{"compound": "Ba-Ag-Al compound BaAg₃Al₅", "space_group": "Cmcm", "method": "r2SCAN meta-GGA", "bulk modulus [GPa]": 71}
{"compound": "PrIrCl (praseodymium iridium chloride)", "space_group": "P3̄m1", "method": "r2SCAN+D4", "bulk modulus [GPa]": 42}
{"compound": "Ta₂SeS₂", "space_group": "P2₁/m", "method": "r2SCAN meta-GGA", "bulk modulus [GPa]": 88}
{"compound": "NaPr₃Te₄ (sodium praseodymium telluride)", "space_group": "Pm3̄m", "method": "r2SCAN+rVV10", "bulk modulus [GPa]": 55}
{"compound": "BaPt2In2", "space_group": "I4/mmm", "method": "r2SCAN+rVV10", "bulk modulus [GPa]": 89}
{"compound": "Sc₅Re₂C₇ (scandium rhenium carbide)", "space_group": "Cmmm", "method": "r2SCAN meta-GGA", "bulk modulus [GPa]": 190}
{"compound": "Zr2GeTe", "space_group": "R3m", "method": "r2SCAN meta-GGA", "bulk modulus [GPa]": 102}
{"compound": "Cu2InAlSeS3", "space_group": "P1", "method": "r2SCAN+rVV10", "bulk modulus [GPa]": 80}
{"compound": "Zn₄Sn₃WP₁₆O₄₈", "space_group": "P1", "method": "r2SCAN meta-GGA", "bulk modulus [GPa]": 36}
{"compound": "TlNbOI4", "space_group": "C2", "method": "r2SCAN+rVV10", "bulk modulus [GPa]": 19}
{"compound": "SrAl₂Se₄ (strontium aluminum selenide)", "space_group": "Cccm", "method": "r2SCAN meta-GGA", "bulk modulus [GPa]": 34}
{"compound": "HfTiSb (hafnium titanium antimonide)", "space_group": "I4/mmm", "method": "r2SCAN meta-GGA", "bulk modulus [GPa]": 128}
{"compound": "Co-Pb-Sn compound Co₃PbSn₅", "space_group": "C2/m", "method": "r2SCAN meta-GGA", "bulk modulus [GPa]": 86}
{"compound": "ErCuW₂O₈ (erbium copper tungsten oxide)", "space_group": "P1̄", "method": "r2SCAN meta-GGA", "bulk modulus [GPa]": 103}
{"compound": "Mn-Fe-Al compound MnFe₃Al₄", "space_group": "P4/mmm", "method": "r2SCAN meta-GGA", "bulk modulus [GPa]": 130}
{"compound": "PrMg2Ni9", "space_group": "R-3m", "method": "r2SCAN meta-GGA", "bulk modulus [GPa]": 143}